Calculated properties

formula; symmetry; functional; theoretical excess of the least direct gap over the band gap, by the optimally tuned hybrid [eV]
Ba3Ge2Si2Te; I-42m; an optimally tuned hybrid (PBE-based, with a spin-orbit correction); 0.00
RuTeSe; P2_13; an optimally tuned hybrid (PBE-based, with a spin-orbit correction); 0.26
In2SnO5; Cmcm; an optimally tuned hybrid (PBE-based, with a spin-orbit correction); 0.11
Ba2In2O5; Ima2; an optimally tuned hybrid (PBE-based, with a spin-orbit correction); 0.00
MgIn2S4; Fd-3m; an optimally tuned hybrid (PBE-based, with a spin-orbit correction); 0.00
chalcopyrite InAlAs2; I-42d; an optimally tuned hybrid (PBE-based, with a spin-orbit correction); 0.00
α-GeSe; -; an optimally tuned hybrid (PBE-based, with a spin-orbit correction); 0.00
HgAl2S4; I-4; an optimally tuned hybrid (PBE-based, with a spin-orbit correction); 0.04
In8SeS5Cl6; Cm; an optimally tuned hybrid (PBE-based, with a spin-orbit correction); 0.25
LiTeO3; R3; an optimally tuned hybrid (PBE-based, with a spin-orbit correction); 0.65
Mg2Sn2AsP3; C2; an optimally tuned hybrid (PBE-based, with a spin-orbit correction); 0.00
BaCaTe2; R-3m; an optimally tuned hybrid (PBE-based, with a spin-orbit correction); 0.90
alpha-AgAlO2; -; an optimally tuned hybrid (PBE-based, with a spin-orbit correction); 1.29
RbCdAs; P4/nmm; an optimally tuned hybrid (PBE-based, with a spin-orbit correction); 0.06
K2Mo3O10; C2/c; an optimally tuned hybrid (PBE-based, with a spin-orbit correction); 0.00
TaO(AsO4); Pca21; an optimally tuned hybrid (PBE-based, with a spin-orbit correction); 0.00